Q: What does rev-vdW-DF2 give for the reaction H2O2* → OOH* + H* on Rh(111) precovered with 2.5 Me-amd per nm² (1.57 nm² cell, Me-amd: N,N'-dimethylacetamidinate) (remark: this method missed its lab check on clean surfaces' barriers; any barrier to entering the layer is left out; a reactant or product has no intact minimum)?
A: The ETS − E(gas-phase reactant) is -0.36 eV.

Task: estimate the RPBE//rev-vdW-DF2 result for the reaction TiCpCl3* → Ti(cyclo[CCHCHCHCH])Cl3* + H* on Al-terminated γ-TiAl(110) precovered with 17.5 Al per nm² (lateral cell area: 1.37 nm²) (remark: the barrier may be too low, as DFT didn't follow the whole path; the saddle is mainly another motion than the bond's breaking).
Answer: ETS − E(gas-phase reactant) 1.29 eV

Q: What does optB88-vdW//rev-vdW-DF2 give for the reaction Ru(PhEt)(chd)* → Ru(cyclo[C(CH2CH2)CHCHCHCHCH])(chd)* + H* on Ru(10-15) precovered with 11.8 H per nm² (1.69 nm² cell, PhEt: ethylbenzene, chd: 1,3-cyclohexadiene) (remark: the same calculation in rev-vdW-DF2 missed its lab check on clean surfaces' barriers; any barrier to entering the layer is left out)?
A: The ETS − E(gas-phase reactant) is -2.55 eV.

Q: What does r2SCAN+rVV10//rev-vdW-DF2 give for the elementary step SiCl4* → SiCl3* + Cl* on CoSi(100) (Co/Si termination, PF3 precoverage 3.4 nm⁻²) (lateral cell area: 1.17 nm²) (remark: the same calculation in rev-vdW-DF2 missed its lab check on clean surfaces' barriers; any barrier to entering the layer is left out; DFT didn't follow the whole path; the slab's lower magnetic state isn't used)?
A: The ETS − E(gas-phase reactant) is -0.39 eV.

Task: estimate the RPBE//rev-vdW-DF2 result for the reaction H2O* → OH* + H* on Mo(110) precovered with 1.8 CH2CHCHCH2 per nm² (1.12 nm² cell) (remark: the layer has a lower arrangement that the search missed; any barrier to entering the layer is left out).
Answer: ETS − E(gas-phase reactant) 0.34 eV

Q: What does optB88-vdW//rev-vdW-DF2 give for the reaction Ir(EtCp)(chd)* → Ir(cyclo[CH2CHCHCHCHCH])(EtCp)* + H* on Ir(111) precovered with 1.2 (EtCp) per nm² (1.61 nm² cell, chd: 1,3-cyclohexadiene) (remark: the same calculation in rev-vdW-DF2 missed its lab check on clean surfaces' barriers; any barrier to entering the layer is left out)?
A: The ETS − E(gas-phase reactant) is -0.52 eV.

Task: estimate the r2SCAN+rVV10//rev-vdW-DF2 result for the reaction SiH2I2* → SiHI2* + H* on Si-terminated tetragonal WSi2(112) precovered with 9.6 CO per nm² (1.24 nm² cell) (remark: the same calculation in rev-vdW-DF2 missed its lab check on clean surfaces' barriers; the layer has a lower arrangement that the search missed; the surface itself rearranges; counts from the reactant's rearranged layer; the search may have missed a lower arrangement of the layer; may include a further rebuilding of the surface; the layer is metastable; only an estimate, as no saddle converged; the top lies below the separated reactants or products).
Answer: ETS − E(gas-phase reactant) 0.83 eV

Q: What does RPBE//rev-vdW-DF2 give for SiH3N(CH3)2(ads) → SiH2N(CH3)2(ads) + H(ads) on Si-terminated CoSi2(111), acac-precovered at 3.4 nm⁻² (1.49 nm² cell, acac: acetylacetonate) (remark: the layer has a lower arrangement that the search missed; the surface itself rearranges; counts from the reactant's rearranged layer; the top may be too high, as its layer is in a higher form than the reactant's)?
A: The ETS − E(gas-phase reactant) is 3.13 eV.

Q: What does rev-vdW-DF2 give for SiH3N(CH3)2* → N(CH3)2* + SiH3* on Si-terminated TaSi2(10-12) with 7.9 CH3 nm⁻² preadsorbed (lateral cell area: 1.53 nm²) (remark: this method missed its lab check on clean surfaces' barriers; the layer has a lower arrangement that the search missed; the saddle has no imaginary mode on a rigid slab; the surface itself rearranges; the layer rearranges into a higher form than its reference, and a lower one may exist)?
A: The ETS − E(gas-phase reactant) is 0.95 eV.

Q: What does RPBE//rev-vdW-DF2 give for the reaction Ni(acac)2* → Ni(CH3C(O)CHC(CH2)O)(acac)* + H* on Ni/Si-terminated NiSi(111) precovered with 1.3 acac per nm² (1.54 nm² cell, acac: acetylacetonate)?
A: The ETS − E(gas-phase reactant) is 2.21 eV.

Task: estimate the RPBE//rev-vdW-DF2 result for the surface dissociation step C2H6* + * → C2H5* + H* on Al/Ru-terminated RuAl(110).
Answer: ETS − E(gas-phase reactant) 0.92 eV

Q: What does rev-vdW-DF2 give for the reaction AlH(CH3)2* → AlH(CH3)* + CH3* on Al-terminated Al3Ti(110) precovered with 3.6 N(CH3)2 per nm² (1.4 nm² cell) (remark: this method missed its lab check on clean surfaces' barriers; the saddle has no imaginary mode on a rigid slab; the layer rearranges into a higher form than its reference, and a lower one may exist; any barrier to entering the layer is left out)?
A: The ETS − E(gas-phase reactant) is -1.09 eV.

Task: estimate the r2SCAN+rVV10//rev-vdW-DF2 result for the reaction Si3H8* → SiH3SiH2* + SiH3* on Ni-terminated δ-Ni2Si(100) (axes b < a < c) precovered with 5.7 CO per nm² (lateral cell area: 1.05 nm²) (remark: the same calculation in rev-vdW-DF2 missed its lab check on clean surfaces' barriers; the barrier may be too high, as the path starts above the reactants' lowest state).
Answer: ETS − E(gas-phase reactant) -0.76 eV

Task: estimate the RPBE//rev-vdW-DF2 result for dissociation of adsorbed CH3CH(CH3)CH3 into CH3CH(CH2)CH3* and H* on Al-terminated NiAl(100).
Answer: ETS − E(gas-phase reactant) 1.37 eV

Q: What does RPBE//rev-vdW-DF2 give for the reaction Ti(N(CH3)2)3(Cp)* → Ti(cyclo[CCHCHCHCH])(N(CH3)2)3* + H* on Si-terminated C54-TiSi2(111) precovered with 8.8 Si per nm² (lateral cell area: 1.82 nm²) (remark: the search may have missed a lower arrangement of the layer; the barrier may be too low, as DFT didn't follow the whole path)?
A: The ETS − E(gas-phase reactant) is 1.81 eV.

Q: What does rev-vdW-DF2 give for the reaction Hf(CH3)2Cp2* → Hf(CH2)(CH3)Cp2* + H* on Hf/N-terminated HfN(100) (remark: this method missed its lab check; the barrier may be too low, as DFT didn't follow the whole path)?
A: The ETS − E(gas-phase reactant) is 0.01 eV.

Task: estimate the optB88-vdW//rev-vdW-DF2 result for the dissociation of adsorbed Si3H8 into adsorbed SiH3SiH2 and SiH3 on Si-terminated NbSi2(10-12) with 5.2 preadsorbed I atoms per nm² (lateral cell area: 1.53 nm²) (remark: the same calculation in rev-vdW-DF2 missed its lab check on clean surfaces' barriers; DFT didn't follow the whole path).
Answer: ETS − E(gas-phase reactant) 0.36 eV

Task: estimate the RPBE//rev-vdW-DF2 result for CH3CH2CH2CH3* → CH3CH2CH2CH2* + H* on Al/Cu-terminated θ-CuAl2(101).
Answer: ETS − E(gas-phase reactant) 2.08 eV

Task: estimate the RPBE//rev-vdW-DF2 result for SiH3CH3* → SiH2CH3* + H* on Si-terminated NiSi2(111) with 15.6 Si/nm² preadsorbed (lateral cell area: 1.15 nm²).
Answer: ETS − E(gas-phase reactant) 1.16 eV and ETS(covered) − ETS(clean), both relative to the gas phase 0.14 eV

Q: What does r2SCAN+rVV10//rev-vdW-DF2 give for the bond scission of adsorbed Al(CH3)F2 that gives Al(CH3)F* and F* on platinum (111) (remark: the same calculation in rev-vdW-DF2 missed its lab check; the top lies below the separated reactants or products)?
A: The ETS − E(gas-phase reactant) is -0.87 eV.

Task: estimate the rev-vdW-DF2 result for the reaction Si3H8* → SiH3SiHSiH3* + H* on Ru/Si-terminated CsCl-type RuSi(110) precovered with 2.1 tmm per nm² (0.97 nm² cell, tmm: trimethylenemethane) (remark: this method missed its lab check on clean surfaces' barriers; the barrier may be far too high, as the path may not begin at the reactant's lowest pose).
Answer: ETS − E(gas-phase reactant) -2.30 eV

Task: estimate the RPBE//rev-vdW-DF2 result for the reaction MoH2Cp2* → MoHCp2* + H* on Si-terminated tetragonal MoSi2(112) precovered with 7.3 H per nm² (lateral cell area: 1.65 nm²) (remark: the surface itself rearranges; any barrier to entering the layer is left out).
Answer: ETS − E(gas-phase reactant) 0.75 eV